{"formula": "COZr2(100) surface", "sg": "Fd-3m", "xc": "r²SCAN", "remark": "on (100), with the saddle 0.20 eV below the gas", "energy barrier for dissociating gaseous NH3 on the surface (r²SCAN) [eV]": 0.00}
{"formula": "HfNbO4(21-1) surface", "sg": "P2_1/c", "xc": "r²SCAN", "remark": "on (21−1), with the saddle 0.91 eV below the gas", "energy barrier for dissociating gaseous NH3 on the surface (r²SCAN) [eV]": 0.00}
{"formula": "Co2TiGe", "sg": "Fm-3m", "case": "(110) surface", "xc": "r²SCAN", "remark": "on (110), with the saddle 0.40 eV below the gas", "energy barrier for dissociating gaseous NH3 on the surface (r²SCAN) [eV]": 0.00}
{"formula": "C4Ta3Y(01-18) surface", "sg": "R-3m", "xc": "r²SCAN", "remark": "on (01−18), with the saddle 0.27 eV below the gas", "energy barrier for dissociating gaseous NH3 on the surface (r²SCAN) [eV]": 0.00}
{"formula": "La3N4Th(100) surface", "sg": "Pm-3m", "xc": "r²SCAN", "remark": "on the LaThN2 side of (100), with the saddle 0.41 eV below the gas", "energy barrier for dissociating gaseous NH3 on the surface (r²SCAN) [eV]": 0.00}
{"formula": "Li4OSr(110) surface", "sg": "P4/nmm", "xc": "r²SCAN", "remark": "on (110), with the saddle 0.04 eV below the gas", "energy barrier for dissociating gaseous NH3 on the surface (r²SCAN) [eV]": 0.00}
{"formula": "C3HfNTi3(101) surface", "sg": "P2_1/m", "xc": "r²SCAN", "remark": "on (101), with the saddle 0.15 eV below the gas", "energy barrier for dissociating gaseous NH3 on the surface (r²SCAN) [eV]": 0.00}
{"formula": "NiSc7S6", "sg": "R-3", "case": "(3-2-12) surface", "xc": "r²SCAN", "remark": "on (3−2−12), with the saddle 0.25 eV below the gas", "energy barrier for dissociating gaseous NH3 on the surface (r²SCAN) [eV]": 0.00}
{"formula": "As2BaSr2(01-11) surface", "sg": "P-3m1", "xc": "r²SCAN", "remark": "on (01−11), N next to Sr, H to As and Sr", "energy barrier for dissociating gaseous NH3 on the surface (r²SCAN) [eV]": 0.12, "ΔE‡_diss(NH3*, r²SCAN) [eV]": 0.82, "transition-state energy ETS for dissociative adsorption of NH3 (r²SCAN) [eV]": 0.12}
{"formula": "Ga3S11TeY15(122) surface", "sg": "P1", "xc": "r²SCAN", "remark": "on the first side of (122), with the saddle 0.15 eV below the gas", "energy barrier for dissociating gaseous NH3 on the surface (r²SCAN) [eV]": 0.00}
{"formula": "ThAu2InAl", "sg": "P4/nmm", "case": "(112) surface", "xc": "r²SCAN", "remark": "on (112), with the saddle 0.33 eV below the gas", "energy barrier for dissociating gaseous NH3 on the surface (r²SCAN) [eV]": 0.00}
{"formula": "MnSiY(001) surface", "sg": "P4/nmm", "xc": "r²SCAN", "remark": "on (001), N next to Y, H to Si and Y", "energy barrier for dissociating gaseous NH3 on the surface (r²SCAN) [eV]": 0.02, "ΔE‡_diss(NH3*, r²SCAN) [eV]": 0.95, "transition-state energy ETS for dissociative adsorption of NH3 (r²SCAN) [eV]": 0.02}